Calculated properties

* monoclinic hafnium dioxide in P2<sub>1</sub>/c, Ti–vacancy defect pair (Ti<sub>Hf</sub>–V<sub>O</sub>), O site with Hf coordination number 3 and average bond distance 2.08 Å, supercell moment 1 μB for charge +1, 2 μB for charge 0: HISS (remark: a real capture probably passes through an excited state; such barriers missed their lab check, and real ones can be far lower) classical electron trapping barrier from configuration-coordinate potential energy curves, defect charge +1 before capture 0.11 eV, Marcus activation energy for electron capture by the defect in charge state +1 0.08 eV
* second transition state in the aqueous cleavage of the Si-O bond of Si(NH2)2(OH)-OSiH3 (a cluster model of silicon oxynitride) by water (helped by NH3), 3 further explicit waters, etchant at 1 mol/L, associative path; at this point: H transfer: ωB97M-V/SMD//B3LYP-D4 WBI of the Si–O bond to the leaving group 0.57, IAO charge on the central Si atom 1.80 e, leaving O atom charge (IAO) -1.03 e
* monoclinic ZrO2 in P21/c, F on O's site next to Ga on Zr's site, charge -2, on the O site with 3 Zr at 2.05 to 2.16 Å, atom: Zr with 6 O at 2.05 to 2.25 Å and 1 F at 2.21 Å, 2.2 Å from the defect: HSE06 ΔSCF on r²SCAN geometries (remark: such values missed their lab check, which had only other elements) binding-energy shift of the Zr 3d photoemission peak from its position in the defect-free material -0.70 eV
* interfacial Mg in the Mo(110)/N-TaN(0001) coincidence interface (N-terminated TaN, WC structure type), interfacial solute density of one atom per 1.05 nm², 15:14 surface cells in coincidence at 0.4°, TaN side strained by 1.4% and -0.7%: GGA-PBEsol (remark: the same calculation in r2SCAN missed its lab check; an idealized interface, with no sites tried inside the TaN; the fracture surfaces are metastable) Δ(2γ_int) per solute atom in the Rice-Wang model, solute on the Mo fracture surface (negative = embrittling) -0.93 eV
* antipolar Pbca-Hf<sub>0.5</sub>Zr<sub>0.5</sub>O<sub>2</sub> with 3.12% of the host cations replaced by barium and 1.56% of the oxygen sites left vacant to compensate, coherent with the (111) plane of the polar phase at -2% biaxial strain, in its own most stable orientation, one SQS supercell (Zr<sub>16</sub>Hf<sub>15</sub>BaO<sub>63</sub>): r2SCAN meta-GGA (remark: not checked against measurements) relative energy with respect to the ferroelectric Pca2_1 film -26.5 meV per formula unit
* N_O with added H near the a-Al<sub>2</sub>O<sub>3</sub>/a-InGaZnO<sub>4</sub> interface, at a depth of 2.7 Å in amorphous InGaZnO<sub>4</sub> from interface 2: HSE06 hybrid DFT (remark: one site in one model; the glass itself may hold the carrier; the passivant doesn't stay bonded at the defect; a nearby site is lower; a lower state of another sort isn't counted; includes a wider rearrangement of the stack; an unsure charge correction; its depth differs with its charge; this method missed its lab check) +6/+3 CTL referenced to the VBM of amorphous InGaZnO<sub>4</sub> 1.63 eV
* the reaction Rh(acac)2* + O* → Rh(CH3C(O)CHC(CH2)O)(acac)* + OH* on Rh(100), acac: acetylacetonate: r²SCAN+rVV10//rev-vdW-DF2 (remark: this method puts whole depositions too far uphill) ΔE<sub>rxn</sub> (species adsorbed separately) -0.40 eV
* gaseous InMe2(CH2SiMe3), name: dimethyl(trimethylsilylmethyl)indium: G0W0@ωB97X-D3(BJ)//ωB97X-D3(BJ) (remark: not checked against measurements) binding energy of the occupied level numbered 8 from the HOMO, degenerate sets counted once 14.2 eV, binding energy of the occupied level numbered 9 from the HOMO, degenerate sets counted once 14.5 eV, binding energy of the occupied level numbered 10 from the HOMO, degenerate sets counted once 15.4 eV, binding energy of the occupied level numbered 11 from the HOMO, degenerate sets counted once 20.7 eV, binding energy of the occupied level numbered 12 from the HOMO, degenerate sets counted once 21.3 eV, binding energy of the occupied level numbered 13 from the HOMO, degenerate sets counted once 22.0 eV
* alpha-aluminium oxide in R-3c, Nb at the Al position (Nb<sub>Al</sub>), charge 0, spin 1, about C3 symmetry, nucleus: Al with 6 O at 1.82 to 1.99 Å, 3.24 Å from the atom with the most spin, mean of 3 alike: DD-PBE0 on HSE06 geometries (remark: the isotropic part lacks core polarization) a<sub>iso</sub>(²⁷Al) 7.47 MHz, ²⁷Al anisotropic hyperfine constant b (A∥ = a + 2b) 0.67 MHz
* W substituting for one Al atom at a depth of 2.9 Å in Al-terminated NiAl(100): r²SCAN+rVV10 on rescaled rev-vdW-DF2 geometries (remark: the same calculation in rev-vdW-DF2 missed its lab check on pure metals) segregation energy relative to the equivalent site 5.7 Å below the surface (negative if this site is favored) -0.13 eV
* wurtzite ZnO in P63mc, Li on Zn's site next to interstitial Li, in its lowest form at each charge: HSE06 hybrid DFT (remark: not checked against measurements) relaxation volume in charge state 0 2.2 Å³, formation energy sensitivity to equibiaxial tensile strain in the (001) plane for the defect with charge 0, ∂E<sub>form</sub>/∂ε -16 meV/%, minimum ∂E<sub>form</sub>/∂ε over orientations, uniaxial tension along [100] with lateral relaxation, charge state 0 -11 meV/%, maximum ∂E<sub>form</sub>/∂ε over orientations, uniaxial tension along [100] with lateral relaxation, charge state 0 8 meV/%
* amorphous In-Ga-Zn oxide (In:Ga:Zn = 1:3:6), O atom (bonded to 1 In, 1 Ga and 2 Zn; 2.89 Å from the defect) at interstitial H (charge -1; as a hydroxyl; nearest metals Zn at 2.3 Å, Zn at 2.3 Å, Zn at 2.6 Å, Zn at 2.7 Å and In at 2.8 Å): HSE06 on r²SCAN geometries (remark: such values missed their lab check; a learned potential made the glass; metals trap two of the electrons, and in HSE06 such forms are almost never as stable as charge +1) C_Q (e²qQ/h) of ¹⁷O 4.15 MHz
* amorphous GaZnO_x (Ga/Zn = 5/1), O atom (neighbours Ga at 1.89 Å (which has 4 O), Ga at 1.91 Å (5 O), Ga at 2.05 Å (5 O); 2.55 Å from the defect) at an O vacancy (charge +2; the missing O was bonded to 3 Ga and 1 Zn; nearest metals Ga at 1.9 Å, Ga at 2.3 Å, Zn at 2.5 Å, Ga at 2.8 Å and Ga at 3.0 Å): r2SCAN meta-GGA (remark: not checked against measurements; a learned potential made the glass; includes a lasting rearrangement of the glass; without the cell's charged background, about 0.2 eV higher per unit of positive charge; with the core hole its sign may differ) initial-state O 1s core-level binding energy shift relative to the O average in the defect-free film 0.71 eV, change in the atom's initial-state O 1s binding energy on introducing the defect 0.60 eV
* wurtzite AlN in P63mc, Hf on Al's site next to Ti on Al's site, in its lowest form at each charge: HSE06 hybrid DFT (remark: its two charges lie on unlike sites or axes; not checked against measurements) (+/0) CTL above the VBM 4.14 eV, pressure coefficient of the (+1/0) charge transition level with respect to the valence band edge 12 meV/GPa, shift per unit pressure of the (+1/0) trap depth measured from the conduction band edge, E<sub>C</sub> − E<sub>T</sub> 32 meV/GPa
* an O vacancy with added 2 H near the interface of SiO2 on Si(001) (model 3), 5.6 Å into the amorphous SiO2 from interface 1: r2SCAN meta-GGA (remark: one site in one model; includes a wider rearrangement of the stack; the passivant doesn't stay bonded at the defect; its depth differs with its charge; not checked against measurements) total energy gain from adding 2 free H atoms, charge state +2 throughout 3.53 eV
* bond cleavage in CH<sub>3</sub>CH<sub>2</sub>I* to yield C<sub>2</sub>H<sub>5</sub>* and I* on Mo(110) with an acetylacetonate adlayer of 2.3 ligands nm⁻², 1.75 nm² cell, acac: acetylacetonate: harmonic transition-state theory on optB88-vdW//rev-vdW-DF2 (remark: the same calculation in rev-vdW-DF2 missed its lab check on clean surfaces' barriers; the layer rearranges into a higher form than its reference, and a lower one may exist; the layer has a lower arrangement that the search missed) log10 of the reverse rate coefficient in s⁻¹ per surface site at 300 °C, for unit coverages of the reacting species -8.2
* c-indium sesquioxide, Rh at the In position (Rh<sub>In</sub>), In site with O coordination number 6 and average bond distance 2.18 Å, supercell moment 1 μB for charge +1, 0 μB for charge 0: DD-r²SCAN (remark: such barriers missed their lab check, and real ones can be far lower) classical electron trapping barrier from configuration-coordinate potential energy curves, defect charge +1 before capture 0.31 eV, Marcus activation energy for electron capture by the defect in charge state +1 0.33 eV
* bare (10-10)-oriented β-Si<sub>3</sub>N<sub>4</sub> surface, surface Si atom (bonded to 3 N, and to O of the adsorbate; 0.2 Å above the adsorbate-free surface's top heavy atom) beside intact adsorbed MeOH, surface coverage 0.76 nm⁻²: r²SCAN ΔSCF on r²SCAN+rVV10 geometries (remark: its lab check passed, but had no case like this) BE(Si 2p3/2) relative to E<sub>vac</sub> of the surface prior to adsorption (single-line experimental calibration) 108.42 eV, Si 2p3/2 core-level shift with respect to the substrate line 1.03 eV, initial-state component of the Si 2p3/2 binding energy shift with respect to the substrate line 0.80 eV, final-state term of ΔE<sub>B</sub>(Si 2p3/2) relative to the substrate peak 0.23 eV
* O interstitial close to the Ge(001)/GeO<sub>2</sub> interface, 5.2 Å into the amorphous GeO2 from interface 1, bonded to 1 Ge + 1 O at charge 0, bonded to 2 Ge at charge -2, Fermi level at the VBM of Ge, against O2 molecules: r2SCAN meta-GGA (remark: one site in one model; the defect moves or rebonds away from this site; its depth differs with its charge; not checked against measurements) E<sub>form</sub>(q = -2) 0.52 eV
* amorphous indium gallium zinc oxide with an atomic ratio of In:Ga:Zn = 3:2:1, O atom (bonded to 3 Ga; 2.62 Å from the defect) at an O vacancy holding two H (charge 0; as two H on metals; the missing O was bonded to 2 In and 1 Ga; nearest metals Ga at 2.0 Å, In at 2.0 Å, In at 2.2 Å, Ga at 3.2 Å and Ga at 3.4 Å): r2SCAN meta-GGA (remark: not checked against measurements; a learned potential made the glass; with the core hole its sign may differ) initial-state O 1s core-level binding energy shift relative to the O average in the defect-free film 0.04 eV, change in the atom's initial-state O 1s binding energy on introducing the defect -0.29 eV
* amorphous indium gallium zinc oxide with an atomic ratio of In:Ga:Zn = 1:4:1, O atom (neighbours Ga at 1.86 Å (which has 4 O), Ga at 1.88 Å (4 O), Ga at 1.89 Å (5 O)), pristine, quenched model 4, 1 eV broadening, energies calibrated against the measured ZnO peak: LAK with a full core hole on r²SCAN geometries (remark: such values missed their lab check; a learned potential made the glass) X-ray absorption onset E<sub>onset</sub> at the O K edge (0.25 Mb criterion) 532.97 eV, centre of gravity of the oxygen K-edge X-ray absorption spectrum over 528–548 eV 538.80 eV, position of the 1st of 2 absorption peaks at the O K edge 534.7 eV, O K-edge photoabsorption peak location (no. 2 of 2) 537.1 eV
* Pt(111)/w-AlN(0001)/Pt(111) capacitor in short circuit, 8 cation planes thick, fcc Pt strained to fit the film, single domain, with 1/3 F added for each outermost cation at its top interface, polarized toward the top interface, planes counted from the interface that the polarization points away from: r²SCAN+rVV10 (remark: not checked against measurements; an electrode reconstructed) out-of-plane polar offset Δz(cation–anion) at cation plane 1 0.50 Å, out-of-plane polar offset Δz(cation–anion) at cation plane 2 0.58 Å, out-of-plane polar offset Δz(cation–anion) at cation plane 3 0.58 Å, out-of-plane polar offset Δz(cation–anion) at cation plane 4 0.58 Å, out-of-plane polar offset Δz(cation–anion) at cation plane 5 0.58 Å, out-of-plane polar offset Δz(cation–anion) at cation plane 6 0.58 Å
* amorphous indium gallium zinc oxide with an atomic ratio of In:Ga:Zn = 3:1:2, Ga atom (bonded to 4 O; 3.94 Å from the defect) at an O vacancy holding one H (charge -1; as H on metal; the missing O was bonded to 3 In; nearest metals In at 1.9 Å, In at 2.2 Å, In at 2.2 Å, Zn at 3.5 Å and Zn at 3.5 Å): r2SCAN meta-GGA (remark: such values missed their lab check; a learned potential made the glass; it may ionize in a larger cell; metals trap two of the electrons, and in HSE06 such forms are almost never as stable as charge +1; includes a lasting rearrangement of the glass) ⁷¹Ga quadrupolar coupling constant C_Q 8.5 MHz, η<sub>Q</sub> 0.63
* CH<sub>3</sub>CH<sub>2</sub>I on Ru(0001) with 1.3 DMBD nm⁻² preadsorbed, 1.59 nm² cell, dmbd: 2,3-dimethylbutadiene: RPBE//rev-vdW-DF2 (remark: the same calculation in rev-vdW-DF2 missed its lab check on clean surfaces; the clean surface's cell may differ in width) change in E<sub>ads</sub> with respect to the pristine surface (positive = less strongly bound) 0.18 eV